First-principles data

Formula	Symmetry	Case	Theory	γ_surf [J/m²]
orthorhombic Ti3PdAl2(100) surface	No. 65	7.6 Å slab	EAM (force field)	1.2